NiPS3 (C2/m), 2D form, number of layers: 2 by PBE+D3(BJ) (remark: not the ground state) -> cleavage energy Ecl 0.39 J/m²
CuCNSe (R3m), Cl substituting for Se, 1 in 8 by PBEsol (remark: doubtful: the moment doesn't fit the electron count, so bands are partly filled on this k-mesh) -> theoretical widest DOS gap near the Fermi level EF 0.776 eV, theoretical HOMO-LUMO gap 0.000 eV
cotunnite-type SrH2 (Pnma), (001) surface, 10.8 Å film by PBEsol -> specific surface energy 0.62 J/m²
FeNiSi2 (P2_1) by PET-OMat-S (machine-learned potential) -> formation enthalpy -0.53 eV/atom
Sc2GaAl3N6(1 0 0) surface (C2/m), 13.6 Å thick layer by HSE03 -> ionization potential 4.25 eV
Hf3NbN4 (Pm-3m), O substituting for N (next to 6 Hf), 1 in 16 by SevenNet-0 (machine-learned potential) -> energy of substitution -0.83 eV
W3MoSe3Te5 (Pm), As substituting for Se (site 1 of 3), 1 in 6 by PBE+D3(BJ) -> energy of substitution 0.96 eV
LiInO2(1 0 0) surface (I4_1/amd), 8.7 Å thick layer by PBE+rVV10L -> E_vac − E_CBM 3.62 eV